Simulation summary

Task: estimate the GGA-PBEsol result for P42/nmc tetragonal HfO2 containing 12.5% titanium on the metal sites (fully relaxed Hf28Ti4O64 supercell, one special quasi-random structure) (remark: not checked against measurements; the tetragonal cell is distorted, and is tetragonal only on average).
Answer: calculated energy gap (counting any defect levels) 3.12 eV

Q: What does HSE06 hybrid DFT give for the tetragonal (P42/nmc) phase of ZrO2 doped with Yb on 12.5% of cation sites, with 3.12% of the O sites vacant for charge compensation (fully relaxed Zr28Yb4O62 supercell, one special quasi-random structure) (remark: not checked against measurements; 4f levels left out)?
A: The calculated energy gap (counting any defect levels) is 5.61 eV.

Q: What does HSE06 on r2SCAN+rVV10 geometries give for perovskite CaHfO3 ((001) film at 0% biaxial strain, space group Pnma) (remark: not checked against measurements; functionals give different space groups)?
A: The calculated energy gap is 6.17 eV.

Q: What does r2SCAN+rVV10 give for 2D NbOBr2 (monolayer, NbOI2 prototype) (at +4% strain along the halogen-bridged axis with the other axis held, relaxed from a polar start) (remark: not checked against measurements)?
A: The calculated energy gap is 0.97 eV.

Task: estimate the HSE06 on r2SCAN+rVV10 geometries result for Sc-doped wurtzite GaN with Sc on 41.7% of cation sites ((0001) layer biaxially strained by -2%, one Ga28Sc20N48 quasirandom cell, no configurational averaging) (remark: this method missed its lab check).
Answer: calculated energy gap (counting any defect levels) 4.04 eV

Task: estimate the HSE06 on r2SCAN+rVV10 geometries result for B3-type Ga0.75Sc0.25N with B at 12.5% cation-site occupancy (fully relaxed Ga30Sc12B6N48 supercell, one special quasi-random structure) (remark: this method missed its lab check).
Answer: calculated energy gap (counting any defect levels) 2.92 eV

Q: What does HSE06 hybrid DFT give for polar orthorhombic (space group No. 29) ZrO2 co-substituted with Al (12.5% of cation sites) and Ge (6.25% of cation sites) plus compensating O-site vacancies (3.12% of O sites) (fully relaxed Zr26Al4Ge2O62 supercell, one special quasi-random structure) (remark: not checked against measurements; the polar phase is strongly distorted)?
A: The calculated energy gap (counting any defect levels) is 5.29 eV.

Q: What does HSE06 on r2SCAN+rVV10 geometries give for Ca-doped antipolar orthorhombic Pbca Hf0.5Zr0.5O2 with 3.12% Ca on the cation sites and 1.56% charge-compensating O vacancies on the O sites (+1% biaxial strain relative to the polar phase's (111) plane, lowest-energy orientation for this phase, one Zr16Hf15CaO63 SQS cell) (remark: not checked against measurements)?
A: The calculated energy gap (counting any defect levels) is 5.42 eV.

Task: estimate the HSE06 hybrid DFT result for Pca2₁ HfO2 with Ca on 6.25% and Mo on 6.25% of the cation sites (fully relaxed Hf28Ca2Mo2O64 supercell, one special quasi-random structure) (remark: not checked against measurements).
Answer: calculated energy gap (counting any defect levels) 3.40 eV

Q: What does GGA-PBEsol give for Sr3Ti2O7:Ca (Ruddlesden-Popper structure, 1 Ca in place of Sr per 2 f.u.) (P1 crystal, free of mechanical stress) (remark: not checked against measurements)?
A: The calculated energy gap is 2.01 eV.

Task: estimate the GGA-PBEsol result for La-doped wurtzite Al0.67Sc0.33N with La on 16.7% of cation sites ((0001) layer biaxially strained by 0%, one Al24Sc16La8N48 quasirandom cell, no configurational averaging) (remark: the same calculation in HSE06 missed its lab check).
Answer: calculated energy gap (counting any defect levels) 2.10 eV

Task: estimate the HSE06 on r2SCAN+rVV10 geometries result for monoclinic P21/c Hf0.5Zr0.5O2 (+1% biaxial strain relative to the polar phase's (001) plane, lowest-energy orientation for this phase, one Hf16Zr16O64 SQS cell) (remark: not checked against measurements).
Answer: calculated energy gap 5.44 eV